Computed values

Formula, Symmetry, Functional, Result
C10H10O2, "P-1, no. 2", r2SCAN+rVV10, m* of holes at 12° from the c-axis 6.8 m_0; m*h (24° off [110]) 16 m_0; m*h (∥ [1−10]) 42 m_0
La2Ni16Al, "R3m, no. 160", r²SCAN, magnetic moment 0.33 μ_B/atom
Pd3AuSn6, "R-3m, no. 166", r²SCAN, formation energy -0.33 eV/atom
C7H11NO8Sr, P-1, r2SCAN+rVV10, me* (DOS) 15 m_0; effective density of states for electrons at room temperature 1.4e+21 cm⁻³; energy distance from the lowest conduction band to the next 0.00 eV; hole effective mass 11 m_0; mh* (DOS) 13 m_0; effective valence band density of states (300 K) 1.1e+21 cm⁻³
Yb2O2Se, "P-3m1, no. 164", r²SCAN, electron occupation of the 5d subshell per ytterbium atom 1.3; barycentre of the filled part of the Yb 5d band referenced to the Fermi energy -3.41 eV; electron occupation of the 4f subshell per ytterbium atom 13.2; barycentre of the filled part of the Yb 4f band referenced to the Fermi energy -1.84 eV; electron occupation of the 2p subshell per oxygen atom 4.9; barycentre of the filled part of the O 2p band referenced to the Fermi energy -3.34 eV
Y3ScGa12, "P4/mmm, no. 123", r²SCAN, 400–700 nm absorption cross section per volume of a sphere in water in the small-particle limit 9.8 μm²/μm³; 700–1350 nm absorption cross section per volume of a sphere in water in the small-particle limit 3.7 μm²/μm³
Li4Ce3Ge4, "Immm, no. 71", r²SCAN, main component Vzz of the EFG tensor at Li 0.05 ×10²¹ V/m²; EFG asymmetry parameter η at the Li site 0.79; Li quadrupolar coupling magnitude 0.044 MHz; highest Li NQR frequency 0.024 MHz
Na2Lu2B2TeO10, "P21/c, no. 14", r2SCAN shifted to the HSE06 gap, direct absorption edge (α = 1 μm⁻¹) 5.48 eV; computed energy difference ΔE (absorption onset minus band gap) 0.45 eV; direct absorption edge (α = 10 μm⁻¹) 5.88 eV; α_direct at λ = 589 nm 0.00 per μm; maximum theoretical PV efficiency for a 0.5-micrometer-thick absorber (direct absorption only) 0.0 %
Ba2TbWO6, C2/m, r2SCAN+U, "m*h,a 2.8 m_0; hole effective mass along the b axis 3.0 m_0"
Ba2Mg6ZnGa, R-3m, r²SCAN, unscreened Drude plasma energy 2.40 eV; lowest principal unscreened plasma frequency 2.08 eV; lowest plasmon frequency 9.53 eV; −ε1/ε2 at 633 nm 0.45; absorptance averaged over the solar spectrum in the opaque limit 35 %; visible transmittance T_vis at a film thickness of 10 nm 22 %
ScNb2B4, "Immm, no. 71", r²SCAN, ρλ figure of merit along the worst transport axis 29.2 ×10⁻¹⁶ Ω m²
C18H9Cl3N6O3, "P-1, no. 2", r2SCAN+rVV10, mean atomic volume 11.8 Å3/atom